Computed values

Crystal	Symmetry	Case	Functional	Remark	Result
Rh3F4	P3	-	DFT (r2SCAN)	-	volume 12.2 Å³/atom
FeSc	I4/mcm, tetragonal	-	DFT-PBEsol	-	formation energy -0.03 eV/atom
As$_{2}$Rh$_{5}$	Cmcm, orthorhombic	-	r2SCAN+rVV10	-	net magnetic moment 0.00 μB/atom
PoTe$_{3}$V$_{4}$	Pmm2, orthorhombic	-	a test of r2SCAN+rVV10's magnetic order (no splitting calculated)	not an altermagnet, but too close in energy to one to be ranked	mean altermagnetic splitting in HSE06 0.000 eV
Na$_{2}$O$_{15}$V$_{6}$	P2$_{1}$/m, monoclinic	-	r2SCAN+U	-	volume 11.7 Å³/atom
O$_{5}$Sc$_{2}$Zn$_{2}$	Pc, monoclinic	-	DFT (r2SCAN)	-	density 4.75 g/cm³; energy above competing phases 40 meV/atom; cohesive energy 5.63 eV/atom
Zr3O7	P-1	-	r2SCAN+rVV10	-	largest atomic moment 0.57 μB; magnetisation 0.00 T; lead of parallel spins over the best other order -8 meV per magnetic atom
Cr$_{2}$InNb$_{3}$	Pmma, orthorhombic	-	DFT (r2SCAN)	-	formation energy 0.04 eV/atom
Ac$_{2}$O$_{5}$Pd$_{2}$	Ima2, orthorhombic	-	DFT (r2SCAN)	-	net magnetic moment 0.00 μB/atom
CuHgF7	P-1	-	DFT (r2SCAN)	-	density 5.00 g/cm³; energy above competing phases 68 meV/atom; cohesive energy 2.43 eV/atom
holmium oxybromide (HoOBr)	P4/nmm, tetragonal	-	r2SCAN+rVV10	-	formation energy -3.32 eV/atom
Ca5LaCo6N6	P21/m	(100) surface	DFT (r2SCAN)	-	surface energy 1.44 J/m2
(101) AlB$_{23}$Si$_{5}$ surface	P1, triclinic	-	r2SCAN+rVV10	may be polar	surface energy 2.40 J/m2
CoNiO$_{3}$	R3c, rhombohedral	-	r2SCAN+U+rVV10	-	largest atomic moment 1.17 μB; magnetisation 0.27 T; size of the spin polarisation at Fermi level 100 %; lead of parallel spins over the best other order 394.2 meV per magnetic atom
(20-21) Fe$_{5}$Mn surface	P6$_{3}$mc, hexagonal	-	DFT (r2SCAN)	-	surface energy 2.04 J/m2
Rb2(NH2)Cl	Pmmn	-	r2SCAN+rVV10	-	net magnetic moment 0.00 μB/atom
FeHfNiO$_{5}$	Pc, monoclinic	-	r2SCAN+U	-	volume 11.1 Å³/atom
Mg$_{4}$Mn$_{3}$NiO$_{8}$	C222, orthorhombic	-	r2SCAN+U	-	density 4.69 g/cm³; energy above competing phases 27 meV/atom
C1 Mn2 Mo1 (120)	No. 62	-	DFT (r2SCAN)	-	surface energy 2.34 J/m2
Bi$_{2}$Mg$_{2}$O$_{5}$	Cmce, orthorhombic	no spin	r2SCAN+U+rVV10	-	formation energy -2.01 eV/atom
CuMn3O4	C2/m	-	r2SCAN+U	-	gain of a spin spiral over the lowest collinear order 3.4 meV per magnetic atom; twist of the spin spiral 483 ° per nm; period of the spin spiral 7 Å; angle from collinear of the spiral's nearest spins that turn 35 °
I$_{6}$Na$_{2}$Te	Fddd, orthorhombic	-	r2SCAN+rVV10	-	bulk modulus 10 GPa
Hf9Zr5Ge2O32	P-42m	-	G₀W₀@r2SCAN, before the exciton	-	calculated band gap by G0W0, before the exciton 6.42 eV
InS	I4/mmm	-	r2SCAN+rVV10	-	net magnetic moment 0.00 μB/atom